First-principles data

## monoclinic hafnia, Ir(Hf) defect, N↑ − N↓ equivalent to 1 μB at q = -2 and 0 μB at q = -3
r²SCAN results
remark: one charge is never the lowest (negative U); this method missed its lab check
(2-/3-) defect level above the top of the valence band: 3.29 eV
(2-/3-) defect level below the bottom of the conduction band: 1.30 eV